{"compound": "GaAlAs2 (P-4m2) with Be on 12.5% of the Al sites (1.4×10²¹ cm⁻³)", "system": "ordered alloy, periodic array of neutral dopants, at the undoped r2SCAN lattice, no spin-orbit coupling", "method": "LAK on r²SCAN geometries", "remark": "not checked against measurements", "free holes per dopant": 1}
{"compound": "F-43m GaSb with [Ge_Sb] = 1.1×10²¹ cm⁻³ (6.25% of Sb sites)", "system": "periodic array of neutral dopants, at the undoped r2SCAN+rVV10 lattice, no spin-orbit coupling", "method": "HSE06 on r²SCAN geometries", "remark": "not checked against measurements", "free holes per dopant": 1, "theoretical band gap E_g of the undoped host [eV]": 0.838}